First-principles data

The neutral Hf vacancy (V_Hf) in CrZr2HfN4 (I-4m2) (32-atom cell, from the pure elements) was studied in r²SCAN, where its energy of formation equals 3.22 eV. Within r²SCAN, RbKPdBr4 (Pmmm) is found to have a lattice parameter a of 4.408 Å, a unit cell dimension b of 7.438 Å and a c-axis length of 7.658 Å. The neutral Ag vacancy (V_Ag) (14-fold site) in Ag4LaMg2Ca (R-3m) (32-atom cell, from the pure elements) was studied in SevenNet-0 (machine-learned potential), where its energy of formation equals 0.52 eV. Within HSE06, AlCuCoRu (F-43m) is found to have a net spin moment of 0.47 μB/atom. Within BEEF-vdW, Gd substituting for In (Gd_In) in InSb-I (12.5% Gd) is found to have a total magnetic moment per cell of 7.062 Bohr magnetons and a maximum atom-resolved spin moment of 6.789 Bohr magnetons. Within LC-ωPBE, K substituting for Cs (K_Cs) (8-fold site) in CdCs3H5 (I4/mcm) (1 in 24) is found to have a calculated largest gap near EF of 8.692 eV and a calculated electronic gap between occupied and empty levels of 8.692 eV. Se substituting for N (Se_N) (6-fold site) in TiCaN2 (Pmmn) (1 in 16) was studied in r2SCAN+D3(BJ), where its substitutional energy equals 0.61 eV. The neutral Sc vacancy (V_Sc) (site 1 of 2) in Al2GaSc3N6 (P-3m1) (48-atom cell) was studied in PBEsol (remark: doubtful: the moment doesn't fit the electron count, so bands are partly filled on this k-mesh), where its total magnetic moment per cell equals 0.642 Bohr magnetons and its maximum atom-resolved spin moment equals 0.134 Bohr magnetons. Within PBEsol, a neutral S interstitial (S_i) in VKS2O8 (R-3) (36-atom cell) is found to have a total magnetic moment per cell of 6 Bohr magnetons and a maximum atom-resolved spin moment of 1.622 Bohr magnetons. Within r²SCAN, Cl substituting for Te in a sheet of Sc2PTe2 (12.5% Cl) is found to have a work function Φ of 5.70 eV. the Ni5Pd4Fe4(100) surface (I4/m) (4.7 Å film) was studied in r²SCAN, where its D(E) averaged from about 0.2 eV below to about 0.2 eV above EF equals 0.546 states/eV per atom and its maximum atom-resolved spin moment equals 3.353 Bohr magnetons. Within r2SCAN+SOC, Cd substituting for Pd in Sc4PdNi2Cu (R-3m) (1 in 4) is found to have a D(E) averaged from about 0.4 eV below to about 0.4 eV above EF of 0.664 states/eV per atom.